Computed values

Within r2SCAN meta-GGA, indium orthovanadate (#88) is found to have an electron band mass of 1.15 mₑ.
C6Al2Cl10N2S4 (#2) (at 1 GPa) was studied in r2SCAN+D3(BJ) (remark: doubtful), where its electron band mass equals 1.89 mₑ.
Mg2CuGaSe4 (I-4) (at 6 GPa) was studied in HSE06 hybrid DFT, where its electron band mass equals 0.19 mₑ.
AgBC4N4 (P-43m) (at 1.5 GPa) was studied in DFT (PBEsol), where its electron band mass equals 2.85 mₑ.
Within HSE06 hybrid DFT, Ba2BiTaO6 (#12) (-1.5% biaxial strain in the (010) plane) (remark: doubtful) is found to have an electron band mass of 0.48 mₑ.
BeCdHgSe3 (#156) was studied in MVS, where its electron band mass equals 0.16 mₑ.
Within DFT (PBEsol), CrHfF6 (#139) (remark: doubtful) is found to have an electron band mass of 1.40 mₑ.
Be2Si2NAs3 (#5) was studied in r2SCAN meta-GGA, where its electron band mass equals 0.29 mₑ.
tetragonal calcium titanium trioxide perovskite (-0.75% uniaxial strain along [001]) was studied in HSE06 hybrid DFT (remark: doubtful), where its electron band mass equals 0.76 mₑ.
HgZn2Cd2STe4 (#1) (P1 order with 56% unlike pairs) was studied in DFT (PBEsol), where its electron band mass equals 0.05 mₑ.
Within r2SCAN meta-GGA, Pb3Be2S5 (#139) is found to have an electron band mass of 0.37 mₑ.
Within TASK, AgAl2S3I (#8) is found to have an electron band mass of 0.32 mₑ.